Simulation summary

reactant complex of the gas-phase protolysis Pt(CH3O)(CH3)(cod) + CH3OH → Pt(CH3O)2(cod) + CH4, singlet; cod: 1,5-cyclooctadiene by ωB97X-D3(BJ) => Pt–C distance (bond broken in the reaction) 2.04 angstrom, Pt-C Mayer bond order (bond broken by the reaction) 0.95, H–O distance (bond broken in the reaction) 0.98 angstrom, H-O Mayer bond order (bond broken by the reaction) 0.92, Pt–O distance (bond formed in the reaction) 3.69 angstrom, Mayer bond order of the Pt–O bond formed in the reaction 0.03
post-reactive complex in the gas-phase reaction of Pt(CH$_{2}$CHCH$_{2}$)$_{2}$ with CH$_{3}$CH$_{2}$OH to give Pt(CH$_{2}$CHCH$_{2}$)(CH$_{3}$CH$_{2}$O) and CH$_{3}$CHCH$_{2}$, multiplicity: singlet by ωB97X-D3(BJ) => Pt–C distance (bond broken in the reaction) 2.18 angstrom, Pt-C Mayer bond order (bond broken by the reaction) 1.07, H–O distance (bond broken in the reaction) 3.49 angstrom, H-O Mayer bond order (bond broken by the reaction) 0.00, Pt–O distance (bond formed in the reaction) 2.00 angstrom, Mayer bond order of the Pt–O bond formed in the reaction 0.65